Simulation summary

Ag₂PbBr₄ (C2/m, #12) was studied in GFN1-xTB (tight binding) (remark: doubtful: it relaxed to a cell whose proportions differ from the given one's by over 8%), where its cell volume per atom equals 30.2 Å³ per atom. ordered BaSe₀.₅Te₀.₅ (R-3m, #166) was studied in PBEsol (remark: without LO-TO splitting), where its top zone-centre optical mode equals 120 1/cm. ordered Sr₀.₅Ca₀.₅O₂ (C2, #5) was studied in PBE0, where its calculated minimum direct band gap equals 6.316 eV. FeCo₂AlC (P4/mmm, #123) was studied in r²SCAN, where its lowest zone-centre optic mode frequency (negative when imaginary) equals 109.5 1/cm.